Simulation summary

H-terminated Si(110) (apart from the reaction site), band of the wag of SiH2 bonded to Cl and Ge (one mode per cell) at the reacting site after the step SiH2Cl2(g) → SiH2Cl* + Cl* (at two bonded surface atoms (bare Si and bare Ge)), supercell cross-section 1.3 nm² by DFT-PBEsol (remark: not checked against measurements; the product may have lower forms) => infrared intensity (per cell, field normal to the surface) 76 km/mol